Calculated properties

r2SCAN+rVV10 predicts that Re_4 on clean β-Mo2N(001) (lowest-energy structure found, unreacted with the surface) (remark: this method missed its lab check; rests on an intact structure that is metastable against reacting with the surface; the slab's magnetism may be an artefact; a cluster changed between flat and heaped in this method) has an island binding energy per atom with respect to well-separated adatoms (> 0 if bound) of 0.90 eV, an E_(N−1) + E_1 − E_N (adsorbed clusters and isolated adatom) of 1.62 eV, a per-atom energy with the bulk metal as zero of 1.94 eV, a mean adsorption energy per atom relative to free atoms (positive = exothermic) of 6.02 eV and an E_frag (2 + 2 atoms, fragments adsorbed) of 2.30 eV. HSE06 predicts that the (Be_Ga–In_Ga) defect complex in hexagonal gallium(III) nitride (charge 0, spin 1/2, about C1 symmetry, nucleus: N with 4 Ga at 1.95 Å, 2.99 Å from the atom with the most spin) has an atomic p spin population ρ_p (PAW sphere) of 0.033 electrons. PBE0-D3(BJ)/SMD//B3LYP-D4 gives the aqueous cleavage of the Si-O bond of SiH(CH3)2-OSiH3 (a cluster model of a silylated oxide or low-k film) by F⁻ (3 further explicit waters, etchant at 1 mol/L, associative path) (remark: this method missed its lab check) a Gibbs energy change ΔG for forming the prereaction complex from the separated reactants at 25 °C of 39.4 kJ/mol, a ΔG of TS1 for Si-F bond formation at 25 °C with respect to the separate reactants of 64.4 kJ/mol, a ΔG(INT) vs. separated reactants (adduct, 25 °C) of 62.3 kJ/mol, a free energy of the second transition state (Si–O bond breaking) relative to the isolated reactants at 25 °C of 71.8 kJ/mol and a Gibbs free energy change from the separated reactants to the product complex at 25 °C of 57.8 kJ/mol. r²SCAN predicts that vacancy-mediated In diffusion in cubic NiAl (nickel monoaluminide) (space group No. 221) (In on an Ni site next to an Ni vacancy, the lowest-energy complex having In shifted to Al's site, μ limits set by elemental references or spontaneous vacancies, other phases excluded) (remark: this method missed its lab check; an upper bound; diffusion in real samples may be far faster) has an activation energy for diffusion including vacancy formation in the nickel-rich limit of 3.39 eV and an activation energy for diffusion including vacancy formation in the aluminum-rich limit of 2.33 eV. PBEsol gives Al diffusion along the Σ13 (510)[001] symmetric tilt grain boundary in fcc Cu (remark: the same calculation in r2SCAN missed its lab check) a Q ∥ [001] (incl. any defect formation) of 0.79 eV and a Q ∥ [1-50] (incl. any defect formation) of 1.97 eV. rev-vdW-DF2 predicts that the band of the bend of OH bonded to Ga and In (mixed with the bend of OH bonded to two Zn; the 3rd highest in wavenumber of 3 such; one mode per cell) at the reacting site before the step O-H* + O-AlMe2* → (O)2AlMe* + CH4 (earlier: AlMe3 monomer binds at O-H and loses Me as CH4) on a-InGaZnO4 with 6.9 surface OH sites per nm² (simulation cell of 1.2 nm²) (remark: such values missed their lab check in r2SCAN+rVV10; one small patch, and a learned potential made the glass) has a harmonic vibrational wavenumber ν̃ of 727 1/cm. HSE06 gives an O dangling bond (backed by one Si) with added F near the interface of SiO2 on Si(001) (4.0 Å deep in a-SiO2, measured from interface 1) (remark: one site in one model; the passivant doesn't stay bonded at the defect; the defect moves or rebonds away from this site; this method missed its lab check) an A_iso(17O) of the atom with the highest spin population, q = -1 of -43.6 MHz. HSE06-D3(BJ)//r2SCAN+rVV10 gives the reaction Ni* + 2 F* + Zn(C2H5)2(g) → Ni vacancy + NiF(C2H5)(g) + ZnF(C2H5)(g) at a top Ni atom (originally bonded to 5 F) on NiF2 (110) (cell area 1.20 nm²) (remark: r2SCAN+rVV10 missed its lab check on which materials etch; another spin state is close in energy) a total reaction energy per atom removed of 5.40 eV. rev-vdW-DF2 with HSE06 band edges predicts that the point defect F_i in cubic lanthana (space group No. 206) (chemical potentials referenced to the elemental phases) (remark: a lower state may be missing; not checked against measurements) has a defect formation enthalpy with the Fermi energy at midgap of -4.18 eV and a q minimizing the formation energy E_f(q) at E_F = E_g/2 above the VBM of -1 e. LAK on r2SCAN geometries gives an O atom (bonded to 1 In and 3 Zn; 2.78 Å from the defect) at an O vacancy (charge 0; the missing O was bonded to 2 In and 1 Zn; nearest metals In at 2.0 Å, In at 2.1 Å, Zn at 2.6 Å, Zn at 2.8 Å and Zn at 3.4 Å) in amorphous In-Zn-O with In:Zn = 1:3 (remark: such values missed their lab check; a learned potential made the glass; it may ionize in a larger cell) a ¹⁷O NMR quadrupolar coupling parameter C_Q of -2.28 MHz. rev-vdW-DF2 predicts that the reaction CH2CHCC* + O* → CHCHCC* + OH* on the Rh(100) surface has a C-H bond length in the transition state (breaking bond) of 1.35 Å, a H-O bond length in the transition state (forming bond) of 1.33 Å, an abs(ν_imag) at the TS, rigid slab of 1436 1/cm, a q_Bader(ads) at the TS of -1.14 e and a ΔZPE‡ (forward) of -0.14 eV. ωB97X-D3(BJ) gives gaseous Ti(NMe2)3(OSiH3)⁻ (doublet, anion of: tris(dimethylamido)(siloxo)titanium) a Hirshfeld spin population on the siloxo ligand of 0.02. r²SCAN predicts that an In atom (bonded to 6 O; 2.79 Å from the defect) at interstitial H (charge +1; as a hydroxyl; nearest metals Ga at 2.7 Å, Ga at 2.7 Å, In at 2.8 Å, In at 2.8 Å and In at 3.0 Å) in In-Ga-Zn oxide (amorphous, 4:1:1 metal atomic ratio) (remark: not checked against measurements; a learned potential made the glass; without the cell's charged background, about 0.2 eV higher per unit of positive charge; with the core hole its sign may differ) has an initial-state In 1s core-level shift (CLS) from the mean In binding energy in the defect-free film of 0.23 eV and an initial-state ΔBE(In 1s) vs. the same atom without the defect of 0.28 eV. HSE06 on r2SCAN geometries gives a Zn atom (bonded to 4 O at 1.92 to 2.00 Å) in amorphous In-Ga-Zn oxide (In:Ga:Zn = 1:1:2) (defect-free, quenched sample 8) (remark: such values missed their lab check; a learned potential made the glass; the sign means little, as η is near 1) a ⁶⁷Zn NQCC (C_Q) of 14.3 MHz. ωB97M-V/SMD//B3LYP-D4 gives HF2⁻-mediated Si–N bond breaking in the Si(NHSiH3)F2-NHSiH3 cluster model of silicon nitride in water (associative attack at 1 molar etchant, with 3 more water molecules included explicitly) (remark: this method missed its lab check) an electronic energy of the third intermediate (an adduct) with respect to the isolated reactants of -74.1 kJ/mol. RPBE//r2SCAN+rVV10 gives the reaction Cl* → Cl(g) (desorption of a radical) at a surface Si atom on 3C-SiC(001)-2x1, H-covered except at the site (neighbouring Si atom carrying H, lateral cell area 1.52 nm²) (remark: not checked against measurements) a desorption energy of 3.97 eV. LAK on r2SCAN geometries predicts that an O atom (bonded to 1 In, 2 Ga and 1 Zn; 3.68 Å from the defect) at an O vacancy (charge +2; the missing O was bonded to 2 Ga and 1 Zn; nearest metals Ga at 2.0 Å, Ga at 2.3 Å, Ga at 2.6 Å, Zn at 2.7 Å and In at 3.4 Å) in In-Ga-Zn oxide (amorphous, 1:4:1 metal atomic ratio) (remark: such values missed their lab check; a learned potential made the glass; includes a lasting rearrangement of the glass) has a ¹⁷O NMR quadrupolar coupling parameter C_Q of -2.16 MHz. ωB97M-V/SMD//B3LYP-D4 predicts that Si-N bond scission by aqueous H3PO4 in Si(NH2)3-NH2 (a model cluster for Si3N4) (associative attack at 1 molar etchant, with 4 more water molecules included explicitly) (remark: this method missed its lab check) has an electronic energy of the third intermediate (an adduct) with respect to the isolated reactants of -160.9 kJ/mol, an electronic energy of the fourth transition state relative to the separated reactants (Si-O forms) of -123.7 kJ/mol, an E_rel of intermediate 4 (adduct, electronic energy, zero at isolated reactants) of -193.1 kJ/mol, a fifth transition-state electronic energy relative to separated reactants (H-transfer step) of -164.2 kJ/mol, an electronic energy of the 5th intermediate (adduct) minus the sum of the electronic energies of the isolated reactants of -223.6 kJ/mol and a ZPE-uncorrected electronic energy of TS6 relative to separated reactants, Si-N breaking of -161.2 kJ/mol. CCSD(T)//ωB97X-D3(BJ) predicts that the gas-phase dissociation MnCpF → MnCp + F (remark: not checked against measurements) has a bond cleavage energy at 0 K of 5.47 eV. DD-RSH-CAM gives the point defect Bi_Zn in cubic S3SeZn4 (space group No. 215) (ordered phase of the alloy) a nearest-neighbor Bi-S distance (charge state -1) of 2.71 Å and an off-center displacement of Bi (charge state -1) of 0.71 Å. HSE06 ΔSCF on r2SCAN+rVV10 geometries gives a P atom (bonded to 3 H, and to Hf of the surface) of intact adsorbed PH3 on fluorinated m-HfO2(-111) at a coverage of 18.3 F atoms nm⁻² (coverage 0.76 × 10¹⁴ cm⁻²) (remark: its lab check passed, but had no case like this; the surface is metastable, as it has a lower form; a bond of the surface opens) a P 2p3/2 binding energy (referenced to the vacuum level of the adsorbate-free surface, calibrated to one measured line) of 137.55 eV. rev-vdW-DF2 gives SiH2CH3 adsorbed on the Si-terminated Mo3Si(110) surface precovered with 17.7 Si atoms/nm² (A = 1.35 nm²) (remark: the search may have missed a lower arrangement of the layer) a net Bader charge of the adsorbate of 0.18 e, a work function shift upon adsorption of -0.23 eV and an ω_max of the adsorbate (harmonic) of 3016 1/cm. rev-vdW-DF2 predicts that NiCp(NO) adsorbed on Ni/Si-terminated NiSi(111) precovered with 1.9 (Cp) per nm² (A = 1.54 nm²) (remark: this method missed its lab check on clean surfaces; the clean surface's cell may differ in width) has a change in E_ads with respect to the pristine surface (positive = less strongly bound) of 0.15 eV. ωB97M-V/SMD//B3LYP-D4 gives the third transition state in the aqueous cleavage of the Si-O bond of Si(OH)F2-OSiH3 (a cluster model of SiO2) by acid hydrolysis with H3O⁺ (6 further explicit waters, etchant at 1 mol/L, associative path; at this point: H transfer) a Wiberg bond index (WBI) for the Si-O bond to the departing group of 0.44, an IAO-derived charge of the silicon center of 1.96 e and a partial charge on the leaving oxygen from intrinsic atomic orbital analysis of -0.93 e. RPBE on rescaled r2SCAN geometries gives a free-standing 0.2 nm thick (11-20) film of trigonal Al3Ni2 (space group No. 164) (1-atom-thick layer) (remark: this method missed its lab check on elements' work functions) a work function Φ of 4.42 eV. binary-encounter-Bethe (BEB) theory on G0W0 levels//ωB97X-D3(BJ) gives gaseous SiF2(OH)2 (name: difluorodihydroxysilane) (remark: not checked against measurements) an incident electron energy at maximum ionization cross section of 104 eV. DD-PBE0 on HSE06 geometries gives the (S_Si–Te_Si) defect complex in diamond cubic silicon (charge +1, spin 1/2, about Cs symmetry, nucleus: S with 3 Si at 2.29 to 2.31 Å, part of the defect, 2.31 Å from the atom with the most spin) (remark: probably depends on the cell's size; sensitive to the k-mesh; the isotropic part lacks core polarization) a ³³S hfcc a_iso of 132 MHz and an anisotropic ³³S hyperfine parameter b (A∥ = a + 2b) of 1.65 MHz. rev-vdW-DF2 predicts that an ordered monolayer of the alcohol C10H5F17O (R-OH → RO* + H*, R = 1H,1H,2H,2H-perfluorodecyl, H* on a surface anion) on bare rutile TiO2(110) (remark: not checked against measurements; sensitive to the slab's thickness; a small difference, which magnifies errors; at one density or more, protons moved, so the layer isn't quite the equation's product) has an incremental reaction energy per added molecule (2.61 → 3.49 nm⁻², negative if exothermic) of -2.1 eV. HSE06 gives vanadium on the Zn site in sphalerite zinc telluride (remark: this method missed its lab check on levels) an emission FWHM at 300 K for electron capture in charge state +1 of 0.30 eV. ωB97M-V//r2SCAN+rVV10 predicts that the reaction BH3(g) → BH2* + H* (dissociative adsorption) at the two atoms of one dimer (bare C and bare C) on otherwise H-covered diamond(001)-2×1 (1.01 nm² cell) (remark: not checked against measurements) has a reactant adsorption energy (negative if bound) of -0.11 eV and a reaction energy ΔE, separated reactants → product of -3.85 eV. a mean-field microkinetic model on rev-vdW-DF2 (worse than guessing on published processes) gives TiF4/SiH2I2 thermal ALD of TiSi2 on Si/Ti-terminated C54-TiSi2(131) (a < b < c axes) (doses: 10 Pa for 2 s then 100 Pa for 10 s, with 5 s purges) (remark: this model missed its lab check; some by-products' volatility is assumed; whether it grows is reversed if a metal atom can join or leave the film with one halogen; no growth of TiSi2; that may be false, as this functional puts deposition too far uphill; the outcome rests on a by-product's vapour pressure, which is very unsure) a net per-cycle Si growth at 300 °C of 0.00 atoms/nm² and a net per-cycle Ti growth at 300 °C of 0.00 atoms/nm². binary-encounter-Bethe (BEB) theory on Hartree-Fock orbitals with an ωB97M-V threshold predicts that gaseous Si(SiH3)F (name: fluoro(silyl)silicon) (remark: this method missed its lab check) has a maximum total EI cross section of 8.61 Å².